Formula; System; Theory; Remark; Result
gaseous Mo(NtBu)(NMe2); name: (tert-butylimido)(dimethylamido)molybdenum; ωB97M-V without VV10//ωB97X-D3(BJ); not checked against measurements; mean static electronic polarizability 22.5 Å³
amorphous In-Zn oxide (In:Zn = 1:2); "O atom (neighbours Zn at 1.90 Å (which has 4 O), Zn at 1.91 Å (4 O), Zn at 1.93 Å (3 O); 3.62 Å from the defect) at an O vacancy holding one H (charge -1; as H on metal; the missing O was bonded to 1 In and 3 Zn; nearest metals In at 1.9 Å, Zn at 1.9 Å, Zn at 2.3 Å, Zn at 2.4 Å and Zn at 3.6 Å)"; HSE06 on r²SCAN geometries; "such values missed their lab check; a learned potential made the glass; it may ionize in a larger cell; metals trap two of the electrons, and in HSE06 such forms are almost never as stable as charge +1"; "quadrupole coupling C_Q of ¹⁷O 5.10 MHz; field-gradient asymmetry η 0.46"
gas-phase dissociative ionization e⁻ + YCl2(SMe) → YCl2⁺ + SMe + 2 e⁻; -; PBE0-D3(BJ)//ωB97X-D3(BJ); not checked against measurements; thermochemical threshold energy at 0 K 10.26 eV
aqueous Si-O scission with HF as the etching species (Si(OSiH3)(OH)2-OSiH3 cluster for SiO2); 1 further explicit water, etchant at 1 mol/L, associative path; ωB97M-V/SMD//B3LYP-D4; "this method missed its lab check; the change with temperature is unreliable"; "Gibbs energy barrier at 80 °C (largest rise from the reactants or any minimum reached first) 87.6 kJ/mol; log10 of the Eyring rate per bond in s⁻¹ (80 °C, 1 mol/L of etchant) -0.1"
Ti-substituted Pca2₁ HfO2, 6.25% of cation sites; epitaxially strained to the (111) plane of the polar phase at +2% biaxial strain, in its own lowest-energy orientation, single Hf30Ti2O64 SQS; HSE06 on r²SCAN+rVV10 geometries; not checked against measurements; calculated band gap (counting any defect levels) 4.7 eV
the gas-phase silylation TiI4 + SiHCl3 → Ti(SiCl3)I3 + HI; -; ωB97M-V//ωB97X-D3(BJ); not checked against measurements; activation enthalpy at 298 K (from separated reactants, singlet path) 191.3 kJ/mol
hydroxylated monoclinic HfO2(-111), with 2.3 terminal OH and 2.3 bridging OH per nm², after adsorbing 1.5 HF per nm²; reaction HF(g) → HF(surface, split or whole), 1.31 nm² cell; RPA@PBEsol//r²SCAN+rVV10; not checked against measurements; mean reaction energy (from zero up to this coverage) -1.70 eV
decomposition of surface-bound CH3CH2CH3 to surface-bound CH3CH2CH2 and hydrogen adatom on Ir(211); -; harmonic transition-state theory on RPBE//rev-vdW-DF2; -; "log10 of the backward rate constant in s⁻¹ (300 °C, per site at unit coverages) 4.3; log10 of the reaction probability per collision from the gas (300 °C) -8.0"